Q: What does HSE06+D3 give for hexagonal KNbS2 (P63/mmc)?
A: The magnetic moment is 0.0 μB per atom.

Task: estimate the r2SCAN result for hexagonal CaNi3In2 (P6/mmm).
Answer: magnetic moment 0.0 μB per atom

Task: estimate the r2SCAN result for tetragonal NaAl3P2S2 (P-4m2).
Answer: magnetic moment 0.0 μB per atom

Task: estimate the r2SCAN result for ZrFe6Ge6 (P6/mmm).
Answer: magnetic moment 0.0 μB per atom

Task: estimate the PBE result for CaPdBi (Pnma).
Answer: magnetic moment 0.0 μB per atom

Q: What does r2SCAN give for tetragonal Ca2CuNiN2 (P42/mnm)?
A: The magnetic moment is 0.2 μB per atom.

Task: estimate the PBEsol result for orthorhombic LuHf2TaO8 (Cmc21).
Answer: magnetic moment 0.0 μB per atom

Task: estimate the vdW-DF-cx result for BaMg4SnSb2 (R-3m).
Answer: magnetic moment 0.0 μB per atom

Q: What does r2SCAN give for trigonal Ba2Ga3SiH3 (P3m1)?
A: The magnetic moment is 0.0 μB per atom.

Q: What does r2SCAN give for hexagonal VCrRh6 (P63/mmc)?
A: The magnetic moment is 0.0 μB per atom.

Q: What does HSE06 give for MgZnSi (F-43m)?
A: The magnetic moment is 0.0 μB per atom.

Task: estimate the PBE result for orthorhombic V2B2As (Cmmm).
Answer: magnetic moment 0.0 μB per atom